Calculated properties

(110) lithium hydride surface (Fm-3m, no. 225), 18.3 Å thick | HSE06 | ionization energy 5.02 eV
Pb4SnTe5 (R-3m), (11-20) surface, 9.1 Å film | rSCAN | ionization energy 4.86 eV
(11-20) ordered PbS0.5Te0.5 surface (R-3m, no. 166), 8.7 Å thick | PBEsol | ionization energy 4.71 eV
SnGe (F-43m), (110) surface, 4.4 Å film, hydrogen-capped | PBEsol | ionization energy 4.92 eV
AlGaSeS, sheet | HSE06 (remark: doubtful) | ionization energy 6.55 eV
ordered W0.5Mo0.5Te2 (C2/m, no. 12), sheet, 2-layer | PBEsol | ionization energy 4.73 eV
Sb2S2BrI, Se substituting for I in a sheet, 25% Se | PBE (remark: doubtful) | ionization energy 5.31 eV
hafnium disulfide, sheet | LDA | ionization energy 6.40 eV
(11-20) MgCd3Se2Te2 surface (P3m1, no. 156), 6.8 Å thick | PBEsol | ionization energy 5.65 eV
(010) GaAlS3 surface (Cc, no. 9), 12.8 Å thick | HSE06@PBE | ionization energy 7.17 eV
boron nitride, Si substitutional on B in a sheet, on 1 of 16 sublattice sites | LDA | ionization energy 4.58 eV
(010) ordered Mg0.25Cd0.75O surface (Cm, no. 8), 8.9 Å thick | r²SCAN | ionization energy 5.97 eV